Computed values

We ran MS0 on MgSe₂ (space group C2/m, monoclinic) (remark: doubtful: it relaxed to a cell whose proportions differ from the given one's by over 8%) and found that its V/N is 24.8 Å3/atom.